Simulation summary

1. Er₆Zn₂₃Ge (space group #225): r2SCAN meta-GGA Er 5d PDOS at E_F (states/eV/Er atom) 0.80, Zn 3d PDOS at E_F (states/eV/Zn atom) 0.009, Ge 4s PDOS at E_F (states/eV/Ge atom) 0.007, Ge 4p PDOS at E_F (states/eV/Ge atom) 0.24
2. Sr₂CaMnO₆ (space group #6): r²SCAN+U mean Bader basin volume V_Bader of Sr 16.9 Å³, mean Bader basin volume V_Bader of Ca 11.0 Å³, mean Bader basin volume V_Bader of Mn 6.6 Å³, mean Bader basin volume V_Bader of O 13.8 Å³